Formula, Space group, Case, Method, Remark, Result, measured
LuNaSSe, "R-3m, rhombohedral", -, DFT (r2SCAN), without LO-TO splitting, highest zone-center phonon 280 cm⁻¹, -
ZnIn2SnO6, R3, -1.2% uniaxial strain along [0001], r²SCAN0, -, calculated smallest direct gap 4.147 eV, -
Li2TlSbO4, "I-42m, tetragonal", in the Li2TlAsO4 lattice, r²SCAN+D4, -, static dielectric constant 13.8, -
Nb2Mn3Si, "R-3m, rhombohedral", -, DFT-PBEsol, -, elastic constant C13 150.7 GPa; elastic constant C33 413.9 GPa; elastic constant C44 110.5 GPa; largest spin moment on one atom 0.988 μB; Poisson's ratio (Hill average) 0.306; longitudinal speed of sound in a polycrystal 6.859 km/s, -
HfSeTe, "P3m1, trigonal", "+3.6% [11-20] uniaxial strain, lateral dimensions fixed", DFT (LDA), -, calculated band gap 0.00 eV, -
TiNb3W2Al2, "I4mm, tetragonal", -, DFT (r2SCAN), -, volume 16.7 Å³ per atom, -
Ca2CdTe3, "P-3m1, trigonal", in the Ca2MgTe3 lattice, DD-r²SCANH, -, calculated band gap 2.17 eV, -
AlLaNi2As2, "P-3m1, trigonal", -, MS0, -, calculated band gap 0.00 eV, -
IrPtGe4, "P4/mmm, tetragonal", -, MACE-MPA-0 (machine-learned potential), -, lowest optical phonon at the zone centre (negative if imaginary) 75.62 cm⁻¹, -
ZrHf2SSe5, "P3m1, trigonal", P = 1 GPa, r²SCAN+rVV10, -, lattice constant a 3.728 Å; lattice constant c 18.07 Å; density 6.683 g/cm³; mean distance to the nearest neighbour 2.641 Å; shortest distance from Hf to its first shell of neighbours 2.660 Å; longest distance from Hf to its first shell of neighbours 2.660 Å, -
MgZn4O5, "I4/mmm, tetragonal", "biaxially strained by +1.5% in the (100) plane, cell otherwise fixed", GW (G0W0 from r²SCAN), -, calculated band gap 2.94 eV, "Zn0.8Mg0.2O (alloy, wurtzite, P63mc): optical gap = 3.75 eV (film, 300 K, nominal composition, Mg fraction 0.1725 by EDX, Tauc plot of absorption)"
SrCu2Si2, "Fmmm, orthorhombic", -, DFT-PBEsol, -, lattice constant a 5.854 Å; lattice constant b 5.857 Å; lattice constant c 9.848 Å; density 5.328 g/cm³; mean distance to the nearest neighbour 2.565 Å; mean distance from Sr to its 16 nearest neighbours 3.195 Å, -
SiSTe, R-3m, +1.5% biaxial strain in the (0001) plane, r²SCAN+D3(BJ), -, "density of states within about 0.2 eV of the Fermi level 0.323 states/eV per atom; energy relative to the unstrained cell 5.217 meV/atom; mean in-plane stress, positive in tension 2.422 GPa", -
Zn4O3S, "I-42m, tetragonal", P = 4 GPa, hybrid DFT (HSE06), -, calculated band gap 2.42 eV, -
rock-salt ZnO, Fm-3m, +1.8% shear strain between [110] and [001], hybrid DFT (HSE06), -, calculated smallest direct gap 3.792 eV, unstrained ZnO (P63mc): band gap = 3.3 eV (298 K)
thortveitite-type Sc2Ge2O7, -, under biaxial strain of +1.5% in the (100) plane, DFT-PBEsol, -, "energy relative to the unstrained cell 3.024 meV/atom; mean in-plane stress, positive in tension 2.580 GPa", -
MgCdZn4Se2Te4, C222, +2.4% shear strain between [100] and [010], DFT (r2SCAN), without LO-TO splitting, highest zone-center phonon 288 cm⁻¹, -
MgGa4O7, "C2/c, monoclinic", P = 1.5 GPa, DFT (r2SCAN), -, volume 12.1 Å³ per atom, -
Sn2Si3, "Cm, monoclinic", -, AM05, doubtful: it includes the strain energy of another functional's geometry, formation energy 0.13 eV per atom, -
Mg2BiSbO6, "R-3, rhombohedral", -, r²SCAN+D3(BJ), without LO-TO splitting, highest zone-center phonon 672 cm⁻¹, -
BaSr3Ag4Sb4, "C2/m, monoclinic", -, GW (G0W0 from r²SCAN), -, calculated band gap 0.42 eV, -
ZnSe, P3m1, -, DFT-PBEsol, -, lowest optical phonon at the zone centre (negative if imaginary) 25.28 cm⁻¹, -
ZrTiPd, P4/nmm, +0.8% biaxial strain in the (001) plane, hybrid DFT (HSE06), -, calculated band gap 0.00 eV, -
Ca2CuO2Cl, R-3m, -, DFT-PBEsol, -, lowest optical phonon at the zone centre (negative if imaginary) 80.42 cm⁻¹; mean electronic relative permittivity 3.978; mean lattice thermal conductivity at 300 K 5.481 W/(m K); lattice thermal conductivity across the c axis at 300 K 5.938 W/(m K); lattice thermal conductivity along the c axis at 300 K 4.566 W/(m K); mean lattice thermal conductivity at 300 K with a single isotope of each element 5.608 W/(m K), -